compound  space group  theory  remark  ΔE_mix vs. P-3m1 SnHgS2 and P-3m1 SnCdS2 [meV atom⁻¹]
Sn4Cd3HgS8  P-3m1, #164  DFT-r2SCAN  doubtful: the cell and its end members may not have kept one structure  185.2
Sn2CdHgS4  P2/m, #10  PET-OMat-S (machine-learned potential)  doubtful: the cell and its end members may not have kept one structure  108.0